Computed values

We ran r²SCAN+rVV10 on Co on Cd's site in wurtzite CdSe (space group P63mc) and found that its shortest Co–Se separation, defect charge 0 is 2.43 Å and its Co dopant offset from the lattice site at q = 0 is 0.02 Å.

When Co on Zn's site in zinc-blende ZnSe (space group F-43m) is calculated with r2SCAN meta-GGA, the shortest Co–Se separation, defect charge 0 is 2.43 Å, the Co dopant offset from the lattice site at q = 0 is 0.03 Å, the shortest Co–Se separation, defect charge -1 is 2.39 Å and the Co dopant offset from the lattice site at q = -1 is 0.12 Å.

We ran DD-RSH-CAM on the point defect Co_Ge in orthorhombic GeSe (remark: this charge state isn't settled) and found that its shortest Co–Se separation, defect charge 0 is 2.49 Å and its Co dopant offset from the lattice site at q = 0 is 0.64 Å.

We ran HSE06 hybrid DFT on Co on W's site beside a vacancy of Se in free-standing monolayer 2H-WSe2 (remark: such sites, shapes and spins missed their lab check) and found that its distance from Co to the nearest Se atom, charge state q = +1 is 2.34 Å, its net atomic charge of Co from Bader analysis, charge state +1 is 0.42 e, its total spin moment, charge state 0 is 1 Bohr magnetons, its distance from Co to the nearest Se atom, charge state q = 0 is 2.34 Å, its net atomic charge of Co from Bader analysis, charge state 0 is 0.43 e and its total spin moment, charge state -1 is 0.0 Bohr magnetons.